Calculations on LiMnFeF6 (P321) with r²SCAN with spin–orbit coupling yield a Fe orbital moment for magnetization along the c axis of 0.017 μ_B and a m$_{orb}$(Fe) for M ∥ a of 0.016 μ_B. Calculations on IrRhSe$_6$ (P$\bar{1}$, no. 2) with r2SCAN yield an electric field gradient V$_{zz}$ at Ir of 7.67 ×10²¹ V/m², an asymmetry parameter of the electric field gradient at Ir of 0.73, an Ir quadrupolar coupling magnitude of 151 MHz and a frequency of the uppermost Ir NQR line of 82.0 MHz. With r²SCAN+U, we obtain for a substitutionally disordered alloy of Ni$_{0.375}$Cu$_{0.625}$WO$_4$ (P2/c, no. 13) a net spin moment m$_s$ of 0.00 μB/atom. Calculations on Pt$_2$Hf$_2$Y (I4/mmm, no. 139) with r2SCAN yield an electric field gradient V$_{zz}$ at Pt of -10.5 ×10²¹ V/m² and an asymmetry parameter of the electric field gradient at Pt of 0.00. Calculations on Sr2NbWN5 (Cmc21) with r2SCAN yield a m* (hole polaron) of 3.2 m0. With r2SCAN, we obtain for CaCuPtO4 (C2/c) a hole effective mass m$_h$* at 9° from [001] of 1.8 m0, a hole mass along the b-axis of 3.6 m0 and an effective hole mass along a direction tilted 9° from the normal to the b–c plane of 4.9 m0. Calculations on Mg3NbCo8 (P3m1) with r²SCAN with spin–orbit coupling yield an anisotropy constant K of 0.78 MJ/m³, an E$_{MAE}$ of 0.095 meV per magnetic atom, a magnetic anisotropy field H$_K$ of 2.2 T, a magnetic hardness parameter of 1.09 and an upper bound on (BH)_max of 164 kJ/m³. Calculations on CsHgPuSe3 (Cmcm) with r²SCAN+rVV10 yield an electric field gradient V$_{zz}$ at Hg of -19.5 ×10²¹ V/m² and an asymmetry parameter of the electric field gradient at Hg of 0.24.